Calculated properties

With DD-PBE0, we obtain for As substituting for Si at the Σ19 (331)[1-10] symmetric tilt grain boundary in diamond-cubic Si (charge +1, one solute atom per 0.97 nm²) (remark: not checked against measurements; no finite-size charge correction) an E_seg at the most favorable segregation site, relative to a substitutional site in bulk Si (negative if bound) of -0.14 eV.